Nb₂PdSe₄ (C2/m) by r²SCAN => electronic DOS in a window of about ±0.2 eV centered on the Fermi energy 0.522 states/eV per atom
Sc₅MnBi₃ (P6₃/mcm) by PBE => largest local magnetic moment (spin contribution) 1.740 Bohr magnetons
C₁₀H₈BCl₂N₂ (P-1), at 4 GPa by r2SCAN0 => theoretical band-gap energy 1.01 eV
In₂AlPAs₂ (Pm), +2% uniaxial strain along [001] by r²SCAN => d_max from Al to its first coordination shell 2.557 Å, mean transverse normal strain -0.422 %
Sn3Ni2 (P-3m1) by PET-OMat-S (machine-learned potential) => bulk modulus 79 GPa
Ti₇C₂N₅ (C2/m), at 8 GPa by TPSS => electronic DOS in a window of about ±0.4 eV centered on the Fermi energy 0.363 states/eV per atom
Ir₃Si₂ (P-3m1), -1% biaxial strain in the (0001) plane by vdW-DF3-opt1 => volume per atom 14.2 Å^3/atom
Pt₃Ni₃GeSi₂ (I-4m2), at 6 GPa by MACE-MPA-0 (machine-learned potential) => volume per atom 14.2 Å^3/atom
Co₅Al (P4/mmm) by LDA => theoretical band-gap energy 0.00 eV
Ir₇Ag (Fm-3m) by HSE06 (remark: without LO-TO splitting) => ω_max(Γ) 242 cm-1
C₂H₆Cd (P2₁/c) by r2SCAN+D3(BJ) => theoretical band-gap energy 4.13 eV
InNi₄ (Immm), spins alternating (110) planes by r²SCAN => electronic DOS in a window of about ±0.4 eV centered on the Fermi energy 1.125 states/eV per atom, largest local magnetic moment (spin contribution) 0.458 Bohr magnetons, total energy relative to the FM-initialised calculation 33.43 meV per Ni atom
Y₃Si (R-3m) by vdW-DF => electronic DOS in a window of about ±0.2 eV centered on the Fermi energy 1.719 states/eV per atom, mean carrier speed at the Fermi energy 1.985 10⁵ m/s
Sc₂Rh₄ZnSn (R-3m) by HSEsol => volume per atom 15.1 Å^3/atom
NaBeAs (P4/nmm) by SevenNet-0 (machine-learned potential) => bulk modulus 53 GPa
Y₂ScAlO₆ (R-3) by PBEsol (remark: without LO-TO splitting) => ω_max(Γ) 714 cm-1